r2SCAN run on AlSc2Si2 (P4/mbm, no. 127) finished: density = 3.32 g/cm³, energy above competing phases = -24 meV/atom, states at Fermi level = 0.30 per eV per atom
r²SCAN+rVV10 run on InK2NaP2 (Ibam, no. 72) finished: density = 2.86 g/cm³, energy above competing phases = -54 meV/atom, cohesive energy = 2.70 eV/atom [experiment: InK2NaP2 (phase not stated): density 2.813 g/cm³ (orthorhombic, X-ray density)]
r2SCAN run on Ca3Al2Si4 (P-3m1) finished: density = 2.43 g/cm³, energy above competing phases = 62 meV/atom, cohesive energy = 3.97 eV/atom, states at Fermi level = 0.33 per eV per atom
r2SCAN run on H6LaNi2 (P6/mmm, no. 191) finished: density = 5.79 g/cm³, energy above competing phases = -91 meV/atom, cohesive energy = 3.49 eV/atom, states at Fermi level = 0.09 per eV per atom